Computed values

Within HSE06 ΔSCF on r²SCAN+rVV10 geometries, a Ga atom (in C4H10Ga; bonded to 2 C, and to 2 N and Al of the surface) of reacted GaEt3 (split into C4H10Ga (on Al and N) and C2H5 (on Al)) on clean (10-10) surface of AlN (adsorbed at a surface density of 1.08 × 10¹⁴ per cm²) (remark: its lab check passed, but had no case like this; its calibration, in a metal, may not carry over; other products may be lower) is found to have a Ga 2p3/2 BE (vs. E_vac of the adsorbate-free surface, one-point calibration to experiment) of 1122.08 eV.
Within r²SCAN ΔSCF on r²SCAN+rVV10 geometries, a surface Ga atom (bonded to 3 N, and to C of the adsorbate; 0.1 Å above the adsorbate-free surface's top heavy atom) beside intact adsorbed AlMe3 on clean (10-10) surface of GaN (adsorbed at a surface density of 1.01 × 10¹⁴ per cm²) (remark: its lab check passed, but had no case like this; partly dissociated, with a bond stretched by over 18%; its calibration, in a metal, may not carry over; at best metastable, as a reacted form is lower) is found to have a Ga 2p3/2 BE (vs. E_vac of the adsorbate-free surface, one-point calibration to experiment) of 1121.33 eV.